Simulation summary

DFT-r2SCAN gives Cu$_8$Zn$_2$Si (C2/m) a reflectance (450 nm) of 48 %, a reflectance (550 nm) of 65 %, a reflectance (633 nm) of 83 % and a reflectance (650 nm) of 84 %.
DFT-r2SCAN gives LaNi$_4$Sb$_2$ (P4$_2$/mnm) a volume of 17.1 Å³ per atom.
r2SCAN+U gives AgMgCrF$_6$ (P-31c) an effective density of valence states at 300 K of 1.2e+21 per cm³, a distance to the next valence band of its spin of 0.00 eV and a distance to the valence top of the other spin of 0.08 eV.
DFT-r2SCAN gives KNa$_4$GaO$_4$ (Pbca) a quadrupole coupling size (Ga) of 6.62 MHz and a highest NQR line (Ga) of 3.37 MHz.